Computed values

We ran r2SCAN+rVV10 on Ti-site Fe in Ba2ZrTiO6 [P4mm, tetragonal] (1/4 substitution) and found that its net μ_spin per cell is 4 Bohr magnetons and its max. atomic spin moment ms is 3.213 Bohr magnetons.
When Sn-site In in ZnSnF6 [R-3, rhombohedral] (1/4 substitution) is calculated with optB88-vdW, the net μ_spin per cell is 0.993 Bohr magnetons and the max. atomic spin moment ms is 0.109 Bohr magnetons.
We ran r2SCAN on Ga-site Hg (site 2 of 2) in MnGa2S2Se2 [P1, triclinic] (1/10 substitution) and found that its net μ_spin per cell is 24 Bohr magnetons and its max. atomic spin moment ms is 4.363 Bohr magnetons.
We ran r2SCAN+rVV10 on Mg-site Na (site 1 of 2) in Mg2SiO4 [P-3m1, trigonal] (1/12 substitution) and found that its net μ_spin per cell is 1 Bohr magnetons and its max. atomic spin moment ms is 0.062 Bohr magnetons.
We ran PBEsol on S-site Sb (site 1 of 2) in a sheet of ZrS2Br2 (8.33% Sb-doped) and found that its net μ_spin per cell is 1 Bohr magnetons and its max. atomic spin moment ms is 0.170 Bohr magnetons.
We ran PBEsol on Ru substituting for Cu in chalcopyrite CuGaS2 [I-42d] (1 in 10) and found that its net μ_spin per cell is 3 Bohr magnetons and its max. atomic spin moment ms is 1.500 Bohr magnetons.
We ran r2SCAN+rVV10 on Te-site Sb in Mg2TeCl2 [R-3m, rhombohedral] (14.3% Sb-doped) (remark: doubtful: the moment doesn't fit the electron count, so bands are partly filled on this k-mesh) and found that its net μ_spin per cell is 0.556 Bohr magnetons and its max. atomic spin moment ms is 0.139 Bohr magnetons.
We ran LAK on Sr-site Lu in SrH4N2 [Fddd, orthorhombic] (1/4 substitution) (remark: doubtful) and found that its net μ_spin per cell is 0.225 Bohr magnetons and its max. atomic spin moment ms is 0.008 Bohr magnetons.
We ran PBEsol on O-site N (site 1 of 3) in monoclinic double perovskite MgLa2HfO6 (1/24 substitution) and found that its net μ_spin per cell is 1 Bohr magnetons and its max. atomic spin moment ms is 0.615 Bohr magnetons.
When Ge substituting for Nb in rhombohedral KNbO3 [R3m] (1 in 7) is calculated with r2SCAN, the net μ_spin per cell is 1 Bohr magnetons and the max. atomic spin moment ms is 0.056 Bohr magnetons.
When a neutral Ge vacancy in Cu2MnGeSe4 [Pmn21] (32-atom cell) is calculated with r2SCAN, the net μ_spin per cell is 16 Bohr magnetons and the max. atomic spin moment ms is 4.261 Bohr magnetons.
When Cl-site O (site 1 of 3) in CsCaMnCl6 [C2, monoclinic] (1/18 substitution) is calculated with EV93, the net μ_spin per cell is 11 Bohr magnetons and the max. atomic spin moment ms is 3.747 Bohr magnetons.
We ran AM05 on a neutral I-on-Hf antisite in Cs2HfBrI5 [I4mm, tetragonal] (simulation box of 36 atoms) and found that its net μ_spin per cell is 0.998 Bohr magnetons and its max. atomic spin moment ms is 0.326 Bohr magnetons.
When Zn-site Fe in wurtzite ZnTe (25% Fe-doped) is calculated with PBEsol (remark: doubtful: the moment doesn't fit the electron count, so bands are partly filled on this k-mesh), the net μ_spin per cell is 3.555 Bohr magnetons and the max. atomic spin moment ms is 3.058 Bohr magnetons.
We ran DD-r2SCANH on Sn-site Bi in ZnIn2SnO6 [R3, rhombohedral] (1/7 substitution) (remark: doubtful) and found that its net μ_spin per cell is 1 Bohr magnetons.
When Co substituting for Li in NaLiZnO2 [C2/m] (1 in 6) is calculated with LDA+U, the net μ_spin per cell is 2.074 Bohr magnetons and the max. atomic spin moment ms is 2.218 Bohr magnetons.
We ran LDA on S-site Sb (next to 6 Sr) in Sr4PbS5 [I4/mmm, tetragonal] (1/25 substitution) and found that its net μ_spin per cell is 0.960 Bohr magnetons and its max. atomic spin moment ms is 0.512 Bohr magnetons.
When vanadium-site Mn in CaV2O5 [Pmmn, orthorhombic] (1/8 substitution) is calculated with SOGGA11, the net μ_spin per cell is 2 Bohr magnetons and the max. atomic spin moment ms is 2.495 Bohr magnetons.
When Ca-site Ni in K2NiF4-type Ca2SiO4 [I4/mmm, tetragonal] (10% Ni-doped) is calculated with r2SCAN, the net μ_spin per cell is 2 Bohr magnetons and the max. atomic spin moment ms is 1.672 Bohr magnetons.
When O-site Br (site 4 of 8) in SiO2 [C2/m, monoclinic] (1/24 substitution) is calculated with r2SCAN+D3(BJ)-ATM, the net μ_spin per cell is 1 Bohr magnetons and the max. atomic spin moment ms is 0.241 Bohr magnetons.
We ran HSE06 on a neutral Bi monovacancy in Ba2CuBiO6 [I4/mmm, tetragonal] (simulation box of 40 atoms) (remark: doubtful) and found that its net μ_spin per cell is 1 Bohr magnetons.
When Ca-site Sb in CaMnF6 [Fm-3m, cubic] (1/4 substitution) is calculated with vdW-DF2, the net μ_spin per cell is 15 Bohr magnetons and the max. atomic spin moment ms is 3.576 Bohr magnetons.
When O-site N (next to 1 Hf and 1 Zr) in Ba3Hf2ZrO9 [P-3m1, trigonal] (1/18 substitution) is calculated with HSE06, the net μ_spin per cell is 1 Bohr magnetons.
We ran LDA on a neutral Bi monovacancy (site 1 of 3) in Bi3SbSeTe5 [Cm, monoclinic] (simulation box of 30 atoms) (remark: doubtful) and found that its net μ_spin per cell is 0.000 Bohr magnetons and its max. atomic spin moment ms is 0.000 Bohr magnetons.